Computed values

## Ru2FeAl (space group R-3m), Mn substituting for Ru, 1 in 16
PBEsol results
density of states within about 0.4 eV of the Fermi level: 0.729 states/eV per atom
spin polarisation near the Fermi level: -1.84 %
net spin moment of the cell: 0.829 μB
largest spin moment on one atom: 2.757 μB

## BaAgZn2(11-20) (space group R-3m), film thickness 4.5 Å
r²SCAN results
density of states within about 0.2 eV of the Fermi level: 0.680 states/eV per atom

## ordered InP0.375Sb0.625 (space group R3m), neutral vacancy on the In sublattice (V_{In}) (site 8 of 8), 48-atom cell, chemical potentials of the pure elements
mBEEF results
remark: doubtful: it includes the strain energy of another functional's geometry
formation energy: 3.04 eV

## RuIrCu2Al8 (space group P422), neutral vacancy on the Ir sublattice (V_{Ir}), 48-atom cell, chemical potentials of the pure elements
HSE06 results
remark: doubtful: it includes the strain energy of another functional's geometry
formation energy: 2.64 eV